DFT results

When monoclinic (P21/c) ZrO<sub>2</sub> with La on 12.5% and Ti on 6.25% of cation sites and compensating vacancies on 3.12% of O sites (stress-free, Zr<sub>26</sub>La<sub>4</sub>Ti<sub>2</sub>O<sub>62</sub> SQS supercell, one configuration) is calculated with r2SCAN+rVV10, the mean Born effective charge of La is 4.33 e, the mean Born effective charge of Zr is 5.29 e, the mean Born effective charge of Ti is 5.11 e and the mean Born effective charge of O is -2.66 e.

When polar orthorhombic (Pca21) Hf0.5Zr0.5O2 with La on 6.25% of the cation sites and compensating vacancies on 1.56% of the O sites ((001) film at +3% biaxial strain, one quasi-random Hf15Zr15La2O63 cell) is calculated with r2SCAN+rVV10, the mean Born effective charge of La is 4.25 e, the mean Born effective charge of Hf is 5.23 e, the mean Born effective charge of Zr is 5.28 e and the mean Born effective charge of O is -2.64 e.

When La/Ta co-substituted Pca2₁ Hf<sub>0.5</sub>Zr<sub>0.5</sub>O<sub>2</sub> (La on 6.25% of cation sites, Ta on 6.25% of cation sites) ((001) film, 0% epitaxial strain, one Hf<sub>14</sub>Zr<sub>14</sub>La<sub>2</sub>Ta<sub>2</sub>O<sub>64</sub> SQS supercell) is calculated with r2SCAN+rVV10, the mean Born effective charge of La is 4.34 e, the mean Born effective charge of Hf is 5.26 e, the mean Born effective charge of Zr is 5.35 e, the mean Born effective charge of Ta is 6.24 e and the mean Born effective charge of O is -2.65 e.

When tetragonal (P42/nmc) Hf<sub>0.5</sub>Zr<sub>0.5</sub>O<sub>2</sub> co-doped with 12.5 at.% La and 6.25 at.% W (cation basis) (stress-free, Hf<sub>13</sub>Zr<sub>13</sub>La<sub>4</sub>W<sub>2</sub>O<sub>64</sub> SQS supercell, one configuration) is calculated with r2SCAN+rVV10 (remark: the tetragonal cell is distorted, and is tetragonal only on average), the mean Born effective charge of La is 4.28 e, the mean Born effective charge of Hf is 5.32 e, the mean Born effective charge of Zr is 5.36 e, the mean Born effective charge of W is 7.04 e and the mean Born effective charge of O is -2.66 e.

When ZrO<sub>2</sub> (tetragonal, P42/nmc) with [La] = 6.25% of cation sites, compensating [V_O] = 1.56% of O sites and the dopants filling consecutive cation planes normal to the FE-phase b axis one by one (Zr<sub>30</sub>La<sub>2</sub>O<sub>63</sub> supercell, cell shape and volume relaxed to zero stress) is calculated with r2SCAN+rVV10 (remark: the tetragonal cell is distorted, and is tetragonal only on average), the mean Born effective charge of La is 4.29 e, the mean Born effective charge of Zr is 5.42 e and the mean Born effective charge of O is -2.72 e.

When monoclinic (P21/c) Hf<sub>0.5</sub>Zr<sub>0.5</sub>O<sub>2</sub> with La on 6.25% and Ga on 6.25% of cation sites and compensating vacancies on 3.12% of O sites (stress-free, Hf<sub>14</sub>Zr<sub>14</sub>La<sub>2</sub>Ga<sub>2</sub>O<sub>62</sub> SQS supercell, one configuration) is calculated with r2SCAN+rVV10, the mean Born effective charge of La is 4.24 e, the mean Born effective charge of Hf is 5.12 e, the mean Born effective charge of Zr is 5.23 e, the mean Born effective charge of Ga is 3.49 e and the mean Born effective charge of O is -2.58 e.

We ran r2SCAN+rVV10 on monoclinic (P21/c) HfO2 with La on 6.25% of the cation sites, Ce on 3.12% of the cation sites and compensating vacancies on 1.56% of the O sites (stress-free, one quasi-random Hf29La2CeO63 cell) and found that its mean Born effective charge of La is 4.28 e, its mean Born effective charge of Hf is 5.14 e, its mean Born effective charge of Ce is 5.41 e and its mean Born effective charge of O is -2.59 e.

When polar o-Hf<sub>0.5</sub>Zr<sub>0.5</sub>O<sub>2</sub> co-doped with cation-site La (6.25%) and anion-site F (3.12%) (stress-free, Hf<sub>15</sub>Zr<sub>15</sub>La<sub>2</sub>O<sub>62</sub>F<sub>2</sub> SQS supercell, one configuration) is calculated with r2SCAN+rVV10, the mean Born effective charge of La is 4.35 e, the mean Born effective charge of Hf is 5.22 e, the mean Born effective charge of Zr is 5.30 e, the mean Born effective charge of O is -2.63 e and the mean Born effective charge of F is -1.59 e.

When Pca2₁ HfO<sub>2</sub> with 6.25% La on cation sites, compensated by vacancies on 1.56% of O sites ((001) film, -3% epitaxial strain, one Hf<sub>30</sub>La<sub>2</sub>O<sub>63</sub> SQS supercell) is calculated with r2SCAN+rVV10, the mean Born effective charge of La is 4.34 e, the mean Born effective charge of Hf is 5.18 e and the mean Born effective charge of O is -2.61 e.

When monoclinic (P21/c) Hf0.5Zr0.5O2 with La on 3.12% of the cation sites, Ga on 3.12% of the cation sites and compensating vacancies on 1.56% of the O sites (stress-free, one quasi-random Hf15Zr15LaGaO63 cell) is calculated with r2SCAN+rVV10, the mean Born effective charge of La is 4.32 e, the mean Born effective charge of Hf is 5.16 e, the mean Born effective charge of Zr is 5.22 e, the mean Born effective charge of Ga is 3.68 e and the mean Born effective charge of O is -2.60 e.

We ran r2SCAN+rVV10 on HfO<sub>2</sub>:La (12.5 cat%) in the monoclinic P21/c phase with compensating V_O on 3.12% of sites (film constrained in plane to the (001) net of the polar phase, biaxially strained by -2%, own lowest-energy orientation, alloy modeled by one Hf<sub>28</sub>La<sub>4</sub>O<sub>62</sub> SQS) and found that its mean Born effective charge of La is 4.29 e, its mean Born effective charge of Hf is 5.10 e and its mean Born effective charge of O is -2.58 e.

We ran r2SCAN+rVV10 on La/Mo co-substituted Pca2₁ ZrO<sub>2</sub> (La on 6.25% of cation sites, Mo on 3.12% of cation sites) (stress-free, Zr<sub>29</sub>La<sub>2</sub>MoO<sub>64</sub> SQS supercell, one configuration) and found that its mean Born effective charge of La is 4.37 e, its mean Born effective charge of Zr is 5.40 e, its mean Born effective charge of Mo is 6.40 e and its mean Born effective charge of O is -2.68 e.

We ran r2SCAN+rVV10 on La-doped tetragonal (P42/nmc) Hf<sub>0.5</sub>Zr<sub>0.5</sub>O<sub>2</sub> with La on 12.5% of cation sites and compensating vacancies on 3.12% of O sites (film constrained in plane to the (111) net of the polar phase, biaxially strained by +2%, own lowest-energy orientation, alloy modeled by one Hf<sub>14</sub>Zr<sub>14</sub>La<sub>4</sub>O<sub>62</sub> SQS) (remark: the tetragonal cell is distorted, and is tetragonal only on average) and found that its mean Born effective charge of La is 4.20 e, its mean Born effective charge of Hf is 5.23 e, its mean Born effective charge of Zr is 5.30 e and its mean Born effective charge of O is -2.65 e.

We ran r2SCAN+rVV10 on La-doped tetragonal (P42/nmc) Hf<sub>0.75</sub>Zr<sub>0.25</sub>O<sub>2</sub> with La on 6.25% of cation sites and compensating vacancies on 1.56% of O sites (stress-free, Hf<sub>23</sub>Zr<sub>7</sub>La<sub>2</sub>O<sub>63</sub> SQS supercell, one configuration) (remark: the tetragonal cell is distorted, and is tetragonal only on average; the cell is held, and may deform if free; the atoms moved further after the cell was relaxed, which leaves some stress) and found that its mean Born effective charge of La is 4.22 e, its mean Born effective charge of Hf is 5.22 e, its mean Born effective charge of Zr is 5.40 e and its mean Born effective charge of O is -2.64 e.

We ran r2SCAN+rVV10 on La/Ta co-substituted Pca2₁ ZrO<sub>2</sub> (La on 6.25% of cation sites, Ta on 6.25% of cation sites) ((001) film, +2% epitaxial strain, one Zr<sub>28</sub>La<sub>2</sub>Ta<sub>2</sub>O<sub>64</sub> SQS supercell) and found that its mean Born effective charge of La is 4.33 e, its mean Born effective charge of Zr is 5.38 e, its mean Born effective charge of Ta is 6.27 e and its mean Born effective charge of O is -2.69 e.

When La,Y-codoped polar orthorhombic (Pca2_1) Hf<sub>0.5</sub>Zr<sub>0.5</sub>O<sub>2</sub> with La on 3.12% and Y on 3.12% of the cation sites and compensating vacancies on 1.56% of the O sites (stress-free, Hf<sub>15</sub>Zr<sub>15</sub>LaYO<sub>63</sub> SQS supercell, one configuration) is calculated with r2SCAN+rVV10, the mean Born effective charge of La is 4.24 e, the mean Born effective charge of Hf is 5.23 e, the mean Born effective charge of Zr is 5.30 e, the mean Born effective charge of Y is 4.01 e and the mean Born effective charge of O is -2.64 e.

We ran r2SCAN+rVV10 on La,Al-codoped t-Hf<sub>0.5</sub>Zr<sub>0.5</sub>O<sub>2</sub> (P42/nmc) with 3.12% La and 3.12% Al on the cation sublattice and 1.56% of O sites vacant for charge compensation (stress-free, Hf<sub>15</sub>Zr<sub>15</sub>LaAlO<sub>63</sub> SQS supercell, one configuration) (remark: the tetragonal cell is distorted, and is tetragonal only on average; the cell is held, and may deform if free) and found that its mean Born effective charge of La is 4.17 e, its mean Born effective charge of Hf is 5.28 e, its mean Born effective charge of Zr is 5.37 e, its mean Born effective charge of Al is 3.20 e and its mean Born effective charge of O is -2.65 e.

We ran r2SCAN+rVV10 on monoclinic (P21/c) ZrO2 with La on 18.8% of the cation sites and compensating vacancies on 4.69% of the O sites (stress-free, one quasi-random Zr26La6O61 cell) and found that its mean Born effective charge of La is 4.31 e, its mean Born effective charge of Zr is 5.18 e and its mean Born effective charge of O is -2.63 e.

We ran r2SCAN+rVV10 on La/Nb co-substituted Pca2₁ HfO<sub>2</sub> (La on 6.25% of cation sites, Nb on 6.25% of cation sites) ((001) film, 0% epitaxial strain, one Hf<sub>28</sub>La<sub>2</sub>Nb<sub>2</sub>O<sub>64</sub> SQS supercell) and found that its mean Born effective charge of La is 4.34 e, its mean Born effective charge of Hf is 5.24 e, its mean Born effective charge of Nb is 6.17 e and its mean Born effective charge of O is -2.62 e.

When La-doped tetragonal (P42/nmc) ZrO<sub>2</sub> with La on 6.25% of cation sites and compensating vacancies on 1.56% of O sites (stress-free, Zr<sub>30</sub>La<sub>2</sub>O<sub>63</sub> SQS supercell, one configuration) is calculated with r2SCAN+rVV10, the mean Born effective charge of La is 4.28 e, the mean Born effective charge of Zr is 5.42 e and the mean Born effective charge of O is -2.72 e.

When La,Ce-codoped polar orthorhombic (Pca2_1) HfO<sub>2</sub> with La on 12.5% and Ce on 6.25% of the cation sites and compensating vacancies on 3.12% of the O sites (stress-free, Hf<sub>26</sub>La<sub>4</sub>Ce<sub>2</sub>O<sub>62</sub> SQS supercell, one configuration) is calculated with r2SCAN+rVV10 (remark: the polar phase is strongly distorted), the mean Born effective charge of La is 4.25 e, the mean Born effective charge of Hf is 5.22 e, the mean Born effective charge of Ce is 5.26 e and the mean Born effective charge of O is -2.63 e.

We ran r2SCAN+rVV10 on La-doped polar orthorhombic ZrO<sub>2</sub> (Pca2₁) with La on 12.5% of cation sites, compensating vacancies on 3.12% of O sites, and the dopants filling adjacent cation planes normal to b in turn (Zr<sub>28</sub>La<sub>4</sub>O<sub>62</sub> supercell, cell shape and volume relaxed to zero stress) and found that its mean Born effective charge of La is 4.29 e, its mean Born effective charge of Zr is 5.32 e and its mean Born effective charge of O is -2.68 e.

We ran r2SCAN+rVV10 on tetragonal (P42/nmc) HfO<sub>2</sub> co-doped with 6.25 at.% La and 6.25 at.% Ta (cation basis) (stress-free, Hf<sub>28</sub>La<sub>2</sub>Ta<sub>2</sub>O<sub>64</sub> SQS supercell, one configuration) (remark: the tetragonal cell is distorted, and is tetragonal only on average) and found that its mean Born effective charge of La is 4.24 e, its mean Born effective charge of Hf is 5.24 e, its mean Born effective charge of Ta is 6.21 e and its mean Born effective charge of O is -2.62 e.

When La,Ge-codoped polar orthorhombic (Pca2_1) ZrO<sub>2</sub> with La on 6.25% and Ge on 3.12% of the cation sites and compensating vacancies on 1.56% of the O sites (stress-free, Zr<sub>29</sub>La<sub>2</sub>GeO<sub>63</sub> SQS supercell, one configuration) is calculated with r2SCAN+rVV10, the mean Born effective charge of La is 4.33 e, the mean Born effective charge of Zr is 5.35 e, the mean Born effective charge of Ge is 3.93 e and the mean Born effective charge of O is -2.66 e.